First-principles data

With r²SCAN+rVV10, we obtain for ClFLi in P-1 a magnitude of the Cl quadrupole coupling constant of 107 MHz, a highest Cl NQR frequency of 53.4 MHz, an electric field gradient Vzz at F of 0.95 ×10²¹ V/m² and a (Vxx − Vyy)/Vzz at the F site of 0.57.
With r²SCAN, we obtain for AlSn3V12 in Pmmm a shortest V–V distance of 2.39 angstrom, a V–Al nearest-neighbor distance of 2.71 angstrom and a V–Sn nearest-neighbor distance of 2.78 angstrom.
Calculations on Bi2ClIO2 in P4mm with r²SCAN+rVV10 yield a Bi 6s PDOS per atom integrated over occupied states of 1.8, an occupied Bi 6s band center relative to the valence band maximum of -9.14 eV, a Bi 6p PDOS per atom integrated over occupied states of 1.4, an occupied Bi 6p band center relative to the valence band maximum of -4.08 eV, an O 2p PDOS per atom integrated over occupied states of 5.0 and an occupied O 2p band center relative to the valence band maximum of -3.46 eV.
Calculations on La3SbO3 in C2/m with r²SCAN yield an electron effective mass mn* (density of states) of 2.2 m_e, an effective density of states at the conduction band edge at room temperature of 8.4e+19 cm^-3, a spacing of the two lowest CBs of 0.02 eV, a hole effective mass mp* of 0.41 m_e, a density-of-states mass md* for holes of 1.7 m_e and a valence band effective density of states Nv at room temperature of 5.4e+19 cm^-3.
Calculations on Y2Rh3Ir2B4 in Fmmm with r²SCAN yield an elastic tensor component C11 of 436 GPa, an elastic tensor component C12 of 109 GPa, an elastic tensor component C13 of 115 GPa, an elastic tensor component C22 of 302 GPa, an elastic tensor component C23 of 155 GPa and an elastic tensor component C33 of 415 GPa.
With r²SCAN, we obtain for Bi2MoTi5 in I4/mmm (remark: metallic, and in good metals electrons carry most of the heat) a B/G of 2.05, a longitudinal wave velocity of 4.92 km/s, a vt of 2.68 km/s, a mean sound velocity vm of 2.99 km/s, a T_Debye of 337 K and a κ_min of 0.82 W/(m·K).
With r²SCAN+U, we obtain for BaCa2CuF8 in P-1 a Cu–F nearest-neighbor distance of 1.86 angstrom, a Ca–F nearest-neighbor distance of 2.28 angstrom and a Ba–F nearest-neighbor distance of 2.53 angstrom.
Calculations on CrS6ScY2 in P2_1/c with HSE06 yield a computed bandgap of 2.1 eV.
Calculations on YZrB4 in Immm with r²SCAN yield a N(EF) of 0.20 per eV per atom.
Calculations on Al2LaPt3 in P6/mmm with r²SCAN yield a N(EF) of 0.31 per eV per atom.
Calculations on ClCs3F2 in P-3m1 with r²SCAN+rVV10 yield a computed bandgap of 5.6 eV.
With r²SCAN, we obtain for Mg14MnZn in P-6m2 a mean Bader basin volume V_Bader of Mg of 15.9 Å³, a mean Bader basin volume V_Bader of Mn of 59.5 Å³ and a mean Bader basin volume V_Bader of Zn of 42.3 Å³.